{"formula": "Pd2AuZn3", "sg": "P4/mmm", "case": "+0.5% biaxial strain in the (001) plane", "xc": "r2SCAN meta-GGA", "DOS near EF (about ±0.2 eV) [states/eV per atom]": 0.295, "E(ε) − E(0) [meV atom⁻¹]": 0.176, "average in-plane stress (tensile positive) [GPa]": 0.501}
{"formula": "BaPdCuGa", "sg": "R3m, rhombohedral", "case": "biaxial ε∥ = -3%, (0001) plane", "xc": "r²SCAN+SOC", "remark": "doubtful", "E(ε) − E(0) [meV atom⁻¹]": 19.99}
{"formula": "ordered Hf₀.₅Zr₁.₅Cu", "sg": "P4mm, tetragonal", "xc": "DFT (PBEsol)", "ΔHf [eV/atom]": -0.14}
{"formula": "VTa₂N₃", "sg": "R32, rhombohedral", "xc": "HSE06 hybrid DFT", "volume per atom [Å³ per atom]": 10.0}
{"formula": "In2Al3As2Sb3", "sg": "R3m", "case": "-4.5% biaxial strain in the (0001) plane, other dimensions held", "xc": "r²SCANh", "calculated minimum direct band gap [eV]": 1.402}
{"formula": "WSiC₂", "sg": "R3m, rhombohedral", "xc": "r²SCAN+SOC", "volume per atom [Å³ per atom]": 11.6}
{"formula": "ordered Hg₀.₂₅Zn₀.₇₅S₀.₇₅Te₀.₂₅", "sg": "R3m, rhombohedral", "case": "-1.6% [1-100] uniaxial strain", "xc": "r2SCAN meta-GGA", "remark": "doubtful: the cells may differ in a second way, such as a distortion that only some of them made, so their differences needn't come from the stated change", "distance from Hg to its farthest first-shell neighbor [Å]": 2.872}
{"formula": "Cd4Zn2SeS3Te2", "sg": "C2", "case": "-1.5% biaxial strain in the (001) plane", "xc": "HSE06 hybrid DFT", "remark": "without LO-TO splitting", "highest-frequency Γ mode without LO–TO splitting [cm^-1]": 288}
{"formula": "ordered Ba₀.₂₅Sr₀.₅Ca₀.₂₅S", "sg": "P2/m, monoclinic", "xc": "SG4", "remark": "doubtful", "electron band mass [m_e]": 0.42}
{"formula": "ordered Mg₀.₅Cd₀.₅GeAs₂", "sg": "I-4, tetragonal", "xc": "vdW-DF2", "lowest optical-branch frequency at the BZ center (negative for an imaginary mode) [cm^-1]": 52.82}
{"formula": "Pd2InAl", "sg": "P63/mmc", "xc": "DFT (PBEsol)", "ΔHf [eV/atom]": -0.67}
{"formula": "AlB₂N₃", "sg": "Cm, monoclinic", "xc": "rev-vdW-DF2", "remark": "without LO-TO splitting", "highest-frequency Γ mode without LO–TO splitting [cm^-1]": 1289}
{"formula": "CaY₂Au₃", "sg": "P4/mmm, tetragonal", "xc": "PET-MAD-S 1.6 (machine-learned potential)", "polycrystalline shear modulus in the Voigt-Reuss-Hill approximation [GPa]": 27.08, "Young's modulus (Voigt–Reuss–Hill average) [GPa]": 71.09, "C11 [GPa]": 101.0, "C12 [GPa]": 46.39, "C13 [GPa]": 43.03, "C33 [GPa]": 102.8}
{"formula": "GaAl₄N₂As₃", "sg": "R3m, rhombohedral", "xc": "DFT (PBEsol)", "remark": "without LO-TO splitting", "highest-frequency Γ mode without LO–TO splitting [cm^-1]": 681}
{"formula": "CoNiPd", "sg": "Imm2", "xc": "r2SCAN meta-GGA", "lowest optical-branch frequency at the BZ center (negative for an imaginary mode) [cm^-1]": 146.1}
{"formula": "Ba4Te3O", "sg": "Pm-3m", "xc": "OFR2", "volume per atom [Å³ per atom]": 38.2}